Computed values

Compound; Space group; System; Method; Remark; Vacuum work function [eV]
Pd7Ag2; -; film, in (10-11) orientation,, ~11 Å thick ({311} of the parent cubic lattice), outermost Ag replaced by Au; DFT-PBEsol; -; 5.21
IrPt2Sn4; R-3m; (11-20) surface, 10.6 Å film; HSEsol; -; 4.75
Zr2TiAu(110); P4/mmm, tetragonal; thickness t = 4.4 Å; r2SCAN+SOC; -; 3.88
Si2CGe(010); Cm, monoclinic; thickness t = 5.0 Å; DFT-PBEsol; -; 4.41
ZrPdSi(10-10); P-62m, hexagonal; thickness t = 5.7 Å; DFT-PBEsol; -; 3.43
PrZnSbO(101); P4/nmm, tetragonal; thickness t = 3.7 Å; DFT-PBEsol; -; 3.41
Ti5CrRh4(110); P4/mmm, tetragonal; thickness t = 4.2 Å; DFT (r2SCAN); -; 4.11
CaCuSn; P-62m; (10-10) surface, 19.1 Å film; optB88-vdW; -; 2.50
Nb7S12; C2/m, monoclinic; ultrathin sheet, 1-layer-thick film; vdW-DF3-opt2; -; 6.20
Hf2Mn3Ge(10-10); P63/mmc, hexagonal; thickness t = 8.5 Å; DFT (r2SCAN); doubtful; 4.18
Ti3Se(010); Cmcm, orthorhombic; thickness t = 9.4 Å; DFT (r2SCAN); -; 3.87
YNiGe2(001); Cmcm, orthorhombic; thickness t = 4.1 Å; DFT-PBEsol; -; 4.35